First-principles data

crystal & symmetry & functional & result \\
\hline
monoclinic TlIn$_{5}$Se$_{8}$ & C2/m & r2SCAN+rVV10 & number of electrons in occupied 6s states per Tl atom 1.9; thallium 6s band centre (filled states only, valence band top at zero) -4.67 eV; number of electrons in occupied 6p states per Tl atom 0.8; number of electrons in occupied 5s states per In atom 1.0; indium 5s band centre (filled states only, valence band top at zero) -5.60 eV; number of electrons in occupied 5p states per In atom 1.6 \\
LiPuHfS4 & Imma & r²SCAN & number of electrons in occupied 6d states per Pu atom 2.0; number of electrons in occupied 5f states per Pu atom 5.3; plutonium 5f band centre (filled states only, valence band top at zero) -0.95 eV; number of electrons in occupied 5d states per Hf atom 2.5; number of electrons in occupied 3p states per S atom 4.7; sulfur 3p band centre (filled states only, valence band top at zero) -3.52 eV \\